Simulation summary

chalcopyrite TlCuS₂ [I4̄2d, No. 122] | r2SCAN+rVV10 | net magnetic moment 0.0 μB per atom